Simulation summary

With a mean-field microkinetic model on r²SCAN+rVV10//rev-vdW-DF2 (worse than guessing on published processes), we obtain for thermal ALD of Ni on Ni(111) from Ni(CH2CHCH2)Cp, then HCHO (doses: 10 Pa for 2 s then 100 Pa for 10 s, with 5 s purges) (remark: this model missed its lab check; the model has no sink for the precursor's carbon, so any that stays limits growth; no growth of Ni, with solid C favoured; that may be false, as this functional puts deposition too far uphill) a net areal density of Ni atoms added per cycle at 100 °C of 0.00 atoms/nm² and a net areal density of Ni atoms added per cycle at 400 °C of 0.068 atoms/nm².
With a mean-field microkinetic model on RPBE//rev-vdW-DF2 (worse than guessing on published processes), we obtain for the thermal ALD process Ni(CO)4 → SiH3N(CH3)2 for NiSi on NiSi(010) with mixed Ni/Si termination, axes b < a < c (doses: 10 Pa for 2 s then 100 Pa for 10 s, with 5 s purges) (remark: this model missed its lab check; growth from the precursor alone may be false; the model has no sink for the precursor's carbon, so any that stays limits growth; saturation is unsure, as dense layers rebuild the surface; no growth of NiSi; that may be false, as this functional puts deposition too far uphill) a net areal density of Ni atoms added per cycle at 100 °C of 0.089 atoms/nm² and a net areal density of Si atoms added per cycle at 100 °C of 0.10 atoms/nm².
With a mean-field microkinetic model on r²SCAN+rVV10//rev-vdW-DF2 (worse than guessing on published processes), we obtain for thermal ALD of NiSi2 on Si-terminated NiSi2(111) from Ni(EtCp)2, then SiH3Cl (doses: 10 Pa for 2 s then 100 Pa for 10 s, with 5 s purges) (remark: this model missed its lab check; growth from the precursor alone may be false; the model has no sink for the precursor's carbon, so any that stays limits growth; saturation is unsure, as dense layers rebuild the surface; no growth of NiSi2; that may be false, as this functional puts deposition too far uphill) a net areal density of Ni atoms added per cycle at 100 °C of 0.019 atoms/nm² and a net areal density of Si atoms added per cycle at 100 °C of 0.013 atoms/nm².